Cs2YbBrCl3 (Cmme) / hybrid DFT (HSE06) / volume 38 A^3/atom